Task: estimate the r2SCAN+rVV10 result for a 4-atom W cluster on monolayer WS2 (lowest form found, unreacted with the surface) (remark: this method missed its lab check; rests on an intact structure that is metastable against reacting with the surface).
Answer: cluster binding energy per atom vs. separated adatoms on the surface (positive = bound) 2.97 eV, detachment energy of one atom to an isolated adatom 5.12 eV, formation energy per atom relative to the bulk metal 3.96 eV, binding energy per atom relative to free atoms (positive = bound) 4.39 eV and E_frag (2 + 2 atoms, fragments adsorbed) 6.15 eV

Q: What does RPBE//r2SCAN+rVV10 give for the reaction HF(g) → F(surface) + 1/2 H2(g) on F-adsorbed W(110) (θ = 21.2 F/nm², initially adsorbate-free surface) (in-plane supercell area: 0.85 nm2) (remark: r2SCAN+rVV10 missed its lab check; a rebuilt layer, which a real surface needn't reach)?
A: The avg. reaction energy, zero to current coverage is -0.58 eV.

Q: What does PBEsol ΔSCF on r2SCAN+rVV10 geometries give for a Cl atom (in BCl; bonded to B) of reacted BCl3 (split into BCl (on O) and 2 × Cl (on Zn)) on hydroxylated w-ZnO(0001) with a bridging OH coverage of 5.6 nm⁻² (adsorbate coverage of 0.92 per nm²) (remark: its lab check passed, but had no case like this; the slab has an unscreened polarization field; the slab's own field lowers the top's lines by roughly 0.2 eV against the substrate's; other products may be lower)?
A: The Cl 2p3/2 core ionization energy (relative to the vacuum level of the surface with no adsorbate, calibrated using one experimental peak) is 203.07 eV.

Q: What does HSE06 (relaxed in HSE06) give for interstitial O in non-crystalline InGaZnO4 (at a site where it rests at charge 0 as a peroxide ion, with O bonded to Ga at 1.88 Å, Zn at 1.98 Å, and O bonded to Zn at 2.02 Å, In at 2.45 Å, Fermi level at the conduction band minimum, against ½O2) (remark: a learned potential made the glass; not checked against measurements, and a related check on crystals missed; one site in one model; includes a lasting rearrangement of the glass)?
A: The charged-state formation energy (q = -1) is -0.04 eV and the charged-state formation energy (q = -2) is -1.51 eV.

Task: estimate the transition-state theory with Eckart tunneling on r2SCAN-D4//ωB97X-D3(BJ) result for the gas-phase protolysis Ti(N(CH3)2)4 + CH3OH → Ti(N(CH3)2)3(CH3O) + HN(CH3)2 (remark: the same calculation in ωB97M-V missed its lab check on rates; overstated, as the saddle lies below the reactants).
Answer: log10(k∞/cm³ molecule⁻¹ s⁻¹) at 100 °C -13.8, log10(k∞/cm³ molecule⁻¹ s⁻¹) at 200 °C -14.0, log10(k∞/cm³ molecule⁻¹ s⁻¹) at 300 °C -14.1 and log10(k∞/cm³ molecule⁻¹ s⁻¹) at 400 °C -14.2

Task: estimate the one-shot HSE06 on r2SCAN+rVV10 orbitals and geometries result for a free-standing (101) film of 8 cation layers cut from polar orthorhombic (Pca21) ZrO2 (polar axis c, with 3 × (O added as a peroxide) on each face per 37 Å² cell) (remark: this method missed its lab check; the k-mesh can miss a band edge).
Answer: ionisation potential from the bulk valence band maximum at the positively polarised face 7.82 eV and IP (bulk VBM, P⁻ surface) 9.77 eV

Q: What does r2SCAN-D4//ωB97X-D3(BJ) give for gaseous In(NEtMe)3 (name: tris(ethylmethylamido)indium) (remark: not checked against measurements)?
A: The IP_vert is 6.57 eV, the ionization energy (adiabatic) is 6.48 eV, the adiabatic electron affinity EA_ad is 1.05 eV and the vertical electron detachment energy of the anion is 1.56 eV.

Q: What does RPBE give for the FCC Cu (111)/C49 HfSi2 (001) heterostructure (listed bottom to top, common cell with 19:4 surface unit cells, peak strain 1.9%, successive crystals' close-packed directions rotated 1°) (remark: the same calculation in r2SCAN missed its lab check; an idealized interface)?
A: The Wad of the Cu/HfSi2 interface with Cu below is 1.78 J m⁻².